formula  space group  system  functional  remark  result
YCoRuGe2(100) slab  I-4m2, No. 119  8.1 Å thick  rev-vdW-DF2  -  D(E) averaged from about 0.2 eV below to about 0.2 eV above E_F 0.775 states/eV per atom
BaLa8Ir4(110) slab  C2/m, No. 12  4.1 Å thick  r²SCAN  doubtful: it includes the strain energy of another functional's geometry  specific surface energy 0.86 J/m^2